Computed values

We ran r²SCAN+rVV10 on hexagonal RaCu (P6₃/mmc, no. 194) and found that its G is 7 GPa and its Young's modulus is 18 GPa. We ran r²SCAN on cubic V₆CrGe (Pm3̄, no. 200) and found that its G is 101 GPa and its Young's modulus is 255 GPa. We ran r²SCAN+rVV10 on MgZn3Te4 (I-42m) and found that its G is 21 GPa and its Young's modulus is 55 GPa. We ran r²SCAN on rhombohedral Sc₃Fe₈Al (R3m, no. 160) and found that its G is 70 GPa and its Young's modulus is 176 GPa. When NbRhP (Pnma) is calculated with r²SCAN, the G is 90 GPa and the Young's modulus is 241 GPa. When tetragonal CuAu₃ (I4/mmm, no. 139) is calculated with r²SCAN, the G is 17 GPa and the Young's modulus is 50 GPa. We ran r²SCAN on monoclinic Ni₃PdSi₄ (P2₁/m, no. 11) and found that its G is 80 GPa and its Young's modulus is 208 GPa. When tetragonal Ti₂NiSi₂ (P4/mbm, no. 127) is calculated with r²SCAN, the G is 111 GPa and the Young's modulus is 274 GPa. When monoclinic Ge₅Se₇ (C2/m, no. 12) is calculated with r²SCAN+rVV10, the G is 18 GPa and the Young's modulus is 44 GPa. We ran r²SCAN on Sr3Ga4O9 (P-1) and found that its G is 32 GPa and its Young's modulus is 84 GPa. We ran r²SCAN on CaNi3ZnAl (P-62m) and found that its G is 59 GPa and its Young's modulus is 150 GPa. When trigonal Be₃₅WSe₃₆ (P3m1, no. 156) is calculated with r²SCAN, the G is 53 GPa and the Young's modulus is 131 GPa.